At the r2SCAN meta-GGA level, Ru7Rh2Ni (P3m1) (ε_biax = -3% in the (0001) plane) shows a near-Fermi-level density of states (DOS, window half-width ≈ 0.2 eV) of 0.930 states/eV per atom, an E_strained − E_unstrained of 53.09 meV/atom and an average in-plane stress (σ_xx + σ_yy)/2 (tensile > 0) of -22.93 GPa.
According to r2SCAN meta-GGA, Y5NiSe4 (I4/m) has a near-Fermi-level density of states (DOS, window half-width ≈ 0.2 eV) of 0.663 states/eV per atom.
According to OFR2, NiSi (Pmmn) (+3.6% [100]/[001] shear strain) has a near-Fermi-level density of states (DOS, window half-width ≈ 0.2 eV) of 0.277 states/eV per atom, an average Fermi velocity of 5.823 10⁵ m/s, an E_strained − E_unstrained of 5.472 meV/atom and a stress in shear of 4.314 GPa.
According to BEEF-vdW, Sr2RuFeO6 (C2/m) has a near-Fermi-level density of states (DOS, window half-width ≈ 0.2 eV) of 0.534 states/eV per atom and a spin polarisation in the vicinity of the Fermi level of 56.69 %.
At the r2SCAN meta-GGA level, VFeIrNi (Pmmm) (+1% (001) biaxial strain, out-of-plane dimension fixed) (remark: doubtful) shows a near-Fermi-level density of states (DOS, window half-width ≈ 0.2 eV) of 0.492 states/eV per atom, an average Fermi velocity of 3.639 10⁵ m/s, a spin polarisation in the vicinity of the Fermi level of -67.83 %, a largest atomic spin magnetic moment of 2.859 μ_B, an E_strained − E_unstrained of 3.443 meV/atom and an average in-plane stress (σ_xx + σ_yy)/2 (tensile > 0) of 4.477 GPa.
According to r2SCAN meta-GGA, Pt4NiCuGa2 (P4/mmm) has a near-Fermi-level density of states (DOS, window half-width ≈ 0.2 eV) of 0.509 states/eV per atom.
According to HSE06 hybrid DFT, Fe7Co (Pmmm) has a near-Fermi-level density of states (DOS, window half-width ≈ 0.2 eV) of 0.382 states/eV per atom, a spin polarisation in the vicinity of the Fermi level of -52.78 % and a largest atomic spin magnetic moment of 3.052 μ_B.
According to GGA-PBEsol, ReAu3Cu (C2/c) (-1% biaxial strain in the (100) plane) has a near-Fermi-level density of states (DOS, window half-width ≈ 0.2 eV) of 0.829 states/eV per atom, a spin polarisation in the vicinity of the Fermi level of 0.32 %, a largest atomic spin magnetic moment of 0.935 μ_B and an average in-plane stress (σ_xx + σ_yy)/2 (tensile > 0) of -3.376 GPa.